First-principles data

formula  space group  system  method  remark  result  lab value
rhombohedral AgNO3  R-3c  shear strain of +1.5% between the [0001] and [11-20] directions  hybrid DFT (HSE06)  -  calculated smallest direct gap 3.459 eV  -
tetragonal Mo2Ru3  I4/mmm  lattice fixed to that of V2Ru3  hybrid DFT (HSE06)  -  electronic DOS in a window of about ±0.2 eV centered on the Fermi energy 0.739 states/eV per atom  -
tetragonal VNb2Pt  P42/mmc  -  DFT-PBEsol  -  cell volume per atom 15.9 Å3/atom  -
rhombohedral ZnIn2SiO6  R3  -  DFT (r2SCAN)  -  lowest zone-centre optic mode frequency (negative when imaginary) 112.0 cm⁻¹; orientationally averaged electronic relative permittivity εr,∞ 4.072; directionally averaged long-wavelength refractive index 2.018; birefringence Δn (ne − no) -0.064  -
orthorhombic ordered SrZn2In0.5Ga0.5Ge  Amm2  -  DFT (r2SCAN)  without LO-TO splitting  maximum zone-center phonon frequency (no LO-TO splitting) 224 cm⁻¹  -
cubic RhBiS  P213  -  hybrid DFT (HSE06)  -  calculated VBM–CBM gap 0.97 eV  -
rhombohedral K3Cu3P2  R-3m  -  hybrid DFT (HSE06)  -  calculated VBM–CBM gap 2.07 eV  -
tetragonal Y3PdGa2  P4/mmm  -  DFT-PBEsol  -  elastic constant C33 102.6 GPa; elastic constant C44 43.02 GPa; polycrystalline Poisson's ratio ν (Hill average) 0.307; isotropic aggregate VP 4.384 km s⁻¹; speed of sound (shear waves, polycrystal) 2.314 km s⁻¹; Debye temperature from elastic constants 276.7 K  -
triclinic CuGeF6  P-1  -  DFT (r2SCAN)  -  largest atomic spin magnetic moment 0.819 μB  -
orthorhombic VWRhPd  Pmmm  -  hybrid DFT (HSE06)  -  lowest zone-centre optic mode frequency (negative when imaginary) 125.4 cm⁻¹  -
tetragonal ordered Ga0.5Al0.5N  P4/nmm  under biaxial strain of +1.6% in the (001) plane  DFT-PBEsol  -  calculated smallest direct gap 1.876 eV  -
wurtzite CdSe  P63mc  -  PBEsol+D3(BJ)  -  calculated VBM–CBM gap 0.56 eV  band gap 1.74 eV (α, 298 K)